Simulation summary

| Compound | Symmetry | Method | Result |
|---|---|---|---|
| MnZr4P6O24 | R-3 | r²SCAN+U | elastic constant (C11) 194 GPa; elastic constant (C12) 93.2 GPa; elastic constant (C13) 62.6 GPa; elastic constant (C33) 119 GPa; elastic constant (C44) 43.3 GPa; elastic constant (C14) -6.3 GPa |
| YSnOSe2 | P4/nmm | r²SCAN+rVV10 | elastic constant (C11) 153 GPa; elastic constant (C12) 49.4 GPa; elastic constant (C13) 25.4 GPa; elastic constant (C33) 61.7 GPa; elastic constant (C44) 14.0 GPa; elastic constant (C66) 55.0 GPa |